Simulation summary

Q: What does DFT-r2SCAN give for KSnP (P3m1)?
A: The ρ_calc is 3.50 g cm⁻³, the energy above the convex hull of competing phases is 12 meV per atom and the cohesive energy Ec is 2.94 eV/atom.

Q: What does r²SCAN+rVV10 give for TlSrI3 (R-3)?
A: The V/N is 47 Å³/atom.

As measured, CaO2 (I4/mmm) has a refractive index of 1.895 (tetragonal, at 589 nm).
Task: estimate the PBEsol, on the structure from HSE06, of the electrons alone, at long wavelengths result for CaO2 (I4/mmm).
Answer: n_PBEsol 1.847 and PBEsol-calculated refractive-index anisotropy Δn 0.005

Task: estimate the r²SCAN+rVV10 result for YBiTe3 (R3m).
Answer: magnetic moment per atom 0.0 μB/atom

Q: What does r²SCAN+rVV10 with independent particles and G0W0's gap, where absorption reaches 1 per μm give for InAlO3 (P6_3/mmc) (remark: by direct transitions alone, 0.43 eV above the indirect gap)?
A: The threshold energy hν for an absorption coefficient of 1 per micron is 5.25 eV.

Task: estimate the DFT-r2SCAN result for NaAlV2O7 (P2_1/c).
Answer: low-frequency dielectric constant 9

Task: estimate the B3LYP result for Na2Cr2O7 (C2/m).
Answer: magnetic moment per atom 0.0 μB/atom

Task: estimate the DFT-r2SCAN result for YIr3GaSi (Imma).
Answer: magnetic moment per atom 0.0 μB/atom